Calculated properties

2H-YCuO₂, T = 600 K
functional: DFT-r2SCAN
cubic forces at classical thermal displacements percent of harmonic: 27
four phonon percent of heat carrying phonons scattering: 24
tunnelling percent of conductivity: 2

CsMnS₃ (P-1), T = 300 K
functional: r2SCAN+rVV10
cubic forces at classical thermal displacements percent of harmonic: 23
four phonon percent of heat carrying phonons scattering: 20
tunnelling percent of conductivity: 23